{"compound": "alpha-quartz SiO₂", "space_group": "P3₂21, no. 154", "system": "(Cuᵢ + Hf_Si) complex, charge 0, spin 1/2, about C1 symmetry, nucleus: Hf with 4 O at 1.93 to 1.98 Å and 1 Cu at 2.61 Å, part of the defect, 2.61 Å from the atom with the most spin", "method": "PBEsol on HSE06 geometries", "remark": "this charge is never the stable one", "∫(ρ↑ − ρ↓) dV over the atom's Voronoi cell [electrons]": 0.158}
{"compound": "reaction Hf(N(CH3)2)3Cp(g) + 6 SiH2Cl2(g) → HfSi(s) + 2 SiHCl3(g) + 3 SiCl2(g) + 4 C2H4(g) + 3 HCN(g) + 7 H2(g)", "method": "r²SCAN+rVV10//rev-vdW-DF2", "remark": "this method missed its lab check, putting depositions too far uphill", "reaction energy (electronic) [eV]": 14.07, "free energy change of the reaction at 200 °C, 1 bar of each gas [eV]": 4.78, "free energy change of the reaction at 300 °C, 1 bar of each gas [eV]": 3.11, "free energy change of the reaction at 400 °C, 1 bar of each gas [eV]": 1.43}
{"compound": "amorphous In-Zn mixed oxide with a molar In-to-Zn ratio of 5:1", "system": "In atom (neighbours O at 2.06, 2.11, 2.13 and 2.17 Å; H at 1.89 Å; nearest metal Zn at 2.99 Å; 1.89 Å from the defect) at an O vacancy holding one H (charge +1; as H on metal; the missing O was bonded to 3 In and 1 Zn; nearest metals In at 2.1 Å, In at 2.2 Å, In at 2.6 Å, Zn at 3.3 Å and In at 3.4 Å)", "method": "HSE06 ΔSCF on r²SCAN geometries", "remark": "not checked against measurements; a learned potential made the glass; without the cell's charged background, about 0.2 eV higher per unit of positive charge", "ΔE_B(In 3d) with respect to the pristine-film In average [eV]": 0.20}
{"compound": "adsorption system BH₂OC(CH₃)(CHC(CH₃)(O)) on rhodium (100)", "method": "rev-vdW-DF2", "remark": "this method missed its lab check; a lower, chelated state may have been missed; some starts fell apart, so it may be short-lived", "adsorption energy ΔE_ads (exothermic negative) [eV]": -2.18, "formation energy relative to BH₃(g), H₂O(g), CH₄(g) and H₂(g) [eV]": 1.38}